Simulation summary

r2SCAN run on V4O3(PO4)2 (space group P-1) finished: calculated density = 4.13 g/cc, energy relative to competing phases = -9 meV atom⁻¹, cohesive energy = 5.92 eV atom⁻¹
HSE06+D3 run on matlockite-type strontium fluoroiodide finished: calculated E_g = 5.33 eV
HSE06 run on RhSbTe (space group Pca21) finished: calculated E_g = 0.66 eV
r2SCAN+U run on monoclinic dichromium pentoxide (space group C2/m) finished: calculated density = 3.31 g/cc
r2SCAN+rVV10 run on monoclinic Sn6FeMgO8 (space group C2/m), no spin finished: E_form = -1.51 eV atom⁻¹
r2SCAN+rVV10 run on UNF2 (space group Cmcm) finished: incompressibility = 98 GPa
r2SCAN run on orthorhombic ThCoTe3 (space group Cmcm) finished: calculated density = 8.66 g/cc, energy relative to competing phases = 95 meV atom⁻¹, cohesive energy = 4.33 eV atom⁻¹, DOS at the Fermi level = 0.26 per eV per atom
PBEsol+DMFT at 600 K with a fixed double counting, paramagnetic run on tetragonal Mn2LaAs2 (space group I4/mmm), double counting: fixed, kelvin: 600 finished: calculated paramagnetic-phase band gap from dynamical mean-field theory = 0.0 eV, largest screened local moment along one axis from paramagnetic DMFT = 3.4 μB, largest equal-time local moment ⟨m_z²⟩^(1/2) from dynamical mean-field theory (DMFT) = 3.62 μB